Computed values

When the (110) surface of Na (space group P42/mnm) is calculated with r2SCAN meta-GGA, the surface energy is 0.2 J/m². When Na (bcc, Im-3m) is measured, the mean surface energy is 0.273 J/m² (polycrystal, ultrasonic measurement). When a (100)-oriented surface of Sn2InCuPt3Hf3 (space group Imm2) is calculated with r2SCAN meta-GGA, the surface energy is 1.8 J/m². We ran r2SCAN meta-GGA on a (10-11)-oriented surface of PdBe11Se12 (space group P321) (remark: perhaps lowered by a distortion) and found that its surface energy is 0.1 J/m². When the (103) surface of TaNb (space group P4/nmm) is calculated with r2SCAN meta-GGA, the surface energy is 2.5 J/m². When a (001)-oriented surface of Nb35MnN18 (space group Cm) is calculated with DFT (PBEsol), the surface energy is 2.9 J/m². We ran r2SCAN meta-GGA on a (110)-oriented surface of AlAu (space group P2_1/c) and found that its surface energy is 1.2 J/m². We ran r2SCAN meta-GGA on a (011)-oriented surface of BiSn2Ir3VTaZr (space group Cm) (remark: may be polar) and found that its surface energy is 1.7 J/m². When the (010) surface of Zn2Be3Te5 (space group Cmc21) is calculated with r2SCAN meta-GGA, the surface energy is 0.3 J/m². We ran r2SCAN meta-GGA on a (0001)-oriented surface of Ba3Si6O9N4 (space group P3) (remark: may be polar) and found that its surface energy is 1.0 J/m². We ran r2SCAN meta-GGA on a (0001)-oriented surface of Zr2CSb2 (space group P-3m1) and found that its surface energy is 0.1 J/m². When a (11-28)-oriented surface of ScLuAs2 (space group P6_3mc) is calculated with r2SCAN meta-GGA, the surface energy is 1.2 J/m². When the (011) surface of (N2O)(SO2F2)2 (space group P1) is calculated with r2SCAN+rVV10, the surface energy is 0.1 J/m². We ran r2SCAN meta-GGA on a (10-11)-oriented surface of OsSeS (space group R3) and found that its surface energy is 1.3 J/m². We ran r2SCAN+rVV10 on the (001) surface of KW3Si6 (space group C2/m) and found that its surface energy is 0.2 J/m². When a (0001)-oriented surface of Mg3Te2I2 (space group P-3m1) is calculated with r2SCAN meta-GGA, the surface energy is 0.0 J/m². When a (001)-oriented surface of ZrHf2YN5 (space group Cmcm) is calculated with r2SCAN meta-GGA, the surface energy is 1.8 J/m². When the (010) surface of Ba2Te3Se3 (space group Cm) is calculated with r2SCAN meta-GGA, the surface energy is 0.4 J/m². We ran r2SCAN meta-GGA on a (0001)-oriented surface of Zn4Ag3 (space group P6_3/m) and found that its surface energy is 0.9 J/m². When the (010) surface of Nb2GaN (space group Cmcm) is calculated with r2SCAN meta-GGA, the surface energy is 1.3 J/m². When a (210)-oriented surface of Be4Hg14GdLiSe20 (space group P1) is calculated with r2SCAN+rVV10, the surface energy is 0.4 J/m². We ran r2SCAN+rVV10 on a (331)-oriented surface of zincblende LiBr and found that its surface energy is 0.4 J/m². When a (001)-oriented surface of IrBa2O4 (space group I4/mmm) is calculated with r2SCAN meta-GGA, the surface energy is 0.4 J/m². When a (111)-oriented surface of SnZr (space group Cmcm) is calculated with r2SCAN meta-GGA, the surface energy is 0.9 J/m². When the (100) surface of Rb2ScAl9C2Se12 (space group P-4m2) is calculated with r2SCAN meta-GGA (remark: may be polar), the surface energy is 0.8 J/m². We ran r2SCAN meta-GGA on a (0001)-oriented surface of CsBC8 (space group P6_3/mmc) and found that its surface energy is 0.2 J/m². We ran r2SCAN+rVV10 on a (100)-oriented surface of Al2MgTe4 (space group Aem2) and found that its surface energy is 0.6 J/m². When a (113)-oriented surface of TaHf2Mg2LiN6 (space group Fddd) is calculated with DFT (PBEsol), the surface energy is 1.5 J/m². We ran r2SCAN meta-GGA on a (31-1)-oriented surface of ZrCr4N5 (space group C2/m) and found that its surface energy is 2.0 J/m². When a (001)-oriented surface of Ga3InSe5 (space group P1) is calculated with r2SCAN+rVV10 (remark: may be polar), the surface energy is 0.5 J/m². When a (001)-oriented surface of Zr2RbS4 (space group P2_1/m) is calculated with r2SCAN meta-GGA, the surface energy is 0.3 J/m². When a (110)-oriented surface of Al7W17Ti8 (space group Fm-3m) is calculated with r2SCAN meta-GGA, the surface energy is 2.4 J/m². We ran r2SCAN+rVV10 on a (0001)-oriented surface of Be2Sr4Sb2S3 (space group P-3m1) and found that its surface energy is 0.5 J/m².